vdW-DF2 gives CdI2-type SiS₂ (+4.5% [0001]/[112̄0] shear strain) an energy relative to the unstrained cell of 0.934 meV/atom and a shear stress of 0.327 GPa.
DFT-PBEsol predicts that InCaF₆ (Fm3̄m, no. 225) (+3% equibiaxial strain in (001), other strain components zero) has an energy relative to the unstrained cell of 13.61 meV/atom and a mean in-plane stress, positive in tension of 3.337 GPa.
LAK predicts that SnCa₂O₄ (Pbam, no. 55) (under biaxial strain of +3% in the (010) plane) has an energy relative to the unstrained cell of 14.75 meV/atom and a mean in-plane stress, positive in tension of 6.096 GPa.
WC predicts that perovskite ZnKF₃ (Pm3̄m, no. 221) (under biaxial strain of +2.4% in the (110) plane) has an energy relative to the unstrained cell of 5.257 meV/atom and a mean in-plane stress, positive in tension of 2.965 GPa.
PET-OMat-S (machine-learned potential) predicts that InAlCu₁₀ (P6̄2m, no. 189) (under biaxial strain of -1% in the (0001) plane) has an energy relative to the unstrained cell of 1.904 meV/atom and a mean in-plane stress, positive in tension of -2.447 GPa.
CHGNet 0.3.0 (machine-learned potential) gives CuAu-ordered GaInP₂ (P4̄m2, no. 115) (under biaxial strain of +2.4% in the (001) plane) an energy relative to the unstrained cell of 3.422 meV/atom and a mean in-plane stress, positive in tension of 0.963 GPa.
DFT-PBEsol gives GaAlIn₈P₆Sb₄ (C2, no. 5) (+1.5% [100]/[010] shear strain) an energy relative to the unstrained cell of 0.670 meV/atom and a shear stress of 0.517 GPa.
r2SCAN+D3(BJ) predicts that C₁₀H₁₀Br₄N₂Pt (C2/m, no. 12) (+4.5% [001]/[010] shear strain) has an energy relative to the unstrained cell of 0.043 meV/atom and a shear stress of 0.023 GPa.
DFT-r2SCAN predicts that a nanosheet of MoTe₂ (isotropic in-plane strain of +3.2%) has an energy relative to the unstrained cell of 26.16 meV/atom and a mean in-plane stress, positive in tension of 3.395 N/m.
EAM (force field) predicts that NiPdPtFe₅ (Amm2, no. 38) (under biaxial strain of -0.5% in the (001) plane) has an energy relative to the unstrained cell of 0.171 meV/atom and a mean in-plane stress, positive in tension of -0.461 GPa.
DFT-PBEsol predicts that RaSb₂O₆ (P3̄1m, no. 162) (under biaxial strain of -1.5% in the (0001) plane) has an energy relative to the unstrained cell of 5.976 meV/atom and a mean in-plane stress, positive in tension of -3.766 GPa.
PET-OMat-S (machine-learned potential) gives MoBaS₄ (I4₁/a, no. 88) (under biaxial strain of +2.4% in the (001) plane) an energy relative to the unstrained cell of 3.898 meV/atom and a mean in-plane stress, positive in tension of 0.864 GPa.